Calculated properties

the wet-etch step in which HF in water breaks the In-P bond of the InP cluster model In(OH)2(H2O)-PH2 (1 further explicit water, etchant at 1 mol/L, an alternative to the lowest path found, a path on which the metal first binds the new group) was studied in PBE0-D3(BJ)/SMD//B3LYP-D4 (remark: this method missed its lab check; the metal has fewer neighbors than in many solids, so may react far more easily than its film; the metal may hold too few waters; ωB97M-V's barriers on metals are below measured ones), where its Gibbs energy barrier at 25 °C (largest rise from the reactants or any minimum reached first) equals 83.4 kJ/mol.
Within CCSD(T)//ωB97X-D3(BJ), the gas-phase ion-pair formation e⁻ + AsCl2(OiPr) → AsCl2⁻ + OiPr⁺ (rearranged) + e⁻ (remark: not checked against measurements; a ground state's spin is unsure) is found to have a thermochemical threshold energy at 0 K of 7.26 eV.